Calculated properties

Formula; Symmetry; Case; Method; Remark; Surface energy per unit area [J m-2]
WCu5; P6322; (10-10) surface, t_film = 7.8 Å; PET-OMat-S (machine-learned potential); -; 2.08
Ba2MnO3; C2/c; (001) surface, t_film = 19.0 Å; DFT (LDA); "not the ground state; doubtful: it includes the strain energy of another functional's geometry"; 0.92
TiMoAl4; P2/m; (100) surface, 18.3 Å film; EAM (force field); -; 1.49
HfSiO; P4/nmm; (100) surface, t_film = 8.2 Å; DFT-PBEsol; -; 1.20
Pt2Al3; P-3m1; (10-10) surface, t_film = 14.6 Å; r2SCAN+D3(BJ)-ATM; -; 2.27
rocksalt ZnO; -; (001) surface, t_film = 4.3 Å; rigid-ion Morse (force field); -; 0.99
Ta2Nb3N5; C2; (100) surface, 10.3 Å film; TPSS; doubtful: it includes the strain energy of another functional's geometry; 3.33
TaW2; P-3m1; (10-10) surface, 15.8 Å film; EAM (force field); -; 2.83
ordered Zr0.5Ti0.5O2; Pmma; (100) surface, t_film = 7.8 Å; SevenNet-l3i5+D3(BJ) (machine-learned potential); -; 0.94
Au2InSn; Pmn21; (100) surface, 4.0 Å film; DFT-r2SCAN; doubtful: it includes the strain energy of another functional's geometry; 0.59
beta-Ga2O3; C2/m; (100) surface, t_film = 11.8 Å; DFT (LDA); -; 0.74
ordered Hf0.5Zr0.5N; P4/mmm; (110) surface, t_film = 4.6 Å; PET-MAD-S 1.6 (machine-learned potential); -; 1.56